First-principles data

Within LAK with a full core hole on r²SCAN geometries, an O atom (neighbours Zn at 1.97 Å (which has 4 O), Zn at 2.03 Å (4 O), In at 2.11 Å (6 O), In at 2.19 Å (6 O)) in am-InGaZnO$_{4}$ (defect-free quenched configuration #1, spectral broadening 1 eV, measured ZnO peak used as the energy calibration standard) (remark: not checked against measurements; a learned potential made the glass) is found to have a peak cross-section of the O K-edge absorption (1st of 3 peaks) of 1.03 Mb, a peak cross-section of the O K-edge absorption (2nd of 3 peaks) of 0.79 Mb and a peak cross-section of the O K-edge absorption (3rd of 3 peaks) of 0.57 Mb.
Within LAK with a full core hole on r²SCAN geometries, an O atom (neighbours Ga at 1.84 Å (which has 4 O), Zn at 1.94 Å (4 O), In at 2.03 Å (6 O)) in a-In–Ga–Zn–O with cation ratio In:Ga:Zn = 2:1:1 (defect-free quenched configuration #3, spectral broadening 1 eV, measured ZnO peak used as the energy calibration standard) (remark: not checked against measurements; a learned potential made the glass) is found to have a peak cross-section of the O K-edge absorption (1st of 2 peaks) of 0.85 Mb and a peak cross-section of the O K-edge absorption (2nd of 2 peaks) of 0.95 Mb.